compound & case & functional & remark & defect formation energy [eV] \\
\hline
trigonal Ge₄Sb₂Te₇ & neutral tellurium vacancy (site 2 of 4), 52-atom cell, from the pure elements & r2SCAN+rVV10+SOC & doubtful: it includes the strain energy of another functional's geometry & 1.55 \\
Sn₂TeSe₆ & neutral tellurium-on-tin antisite in a sheet, 27-atom cell, from the pure elements & r2SCAN+D3(BJ) & - & 1.45 \\